Task: estimate the DFT-PBEsol result for ordered Na0.5Li0.5BO2 (Pc, #7).
Answer: mean Li–neighbor distance (4 nearest neighbors) 2.066 Å and mean Na–neighbor distance (4 nearest neighbors) 2.328 Å

Q: What does DFT-PBEsol give for Li5ReO6 (C2/m)?
A: The mean Li–neighbor distance (4 nearest neighbors) is 2.061 Å.

Task: estimate the DFT-PBE result for Li2TaNbO6 (C2).
Answer: mean Li–neighbor distance (4 nearest neighbors) 2.065 Å

Q: What does DFT-r2SCAN give for LiNbO3 (C2/c, #15)?
A: The mean Li–neighbor distance (4 nearest neighbors) is 2.063 Å.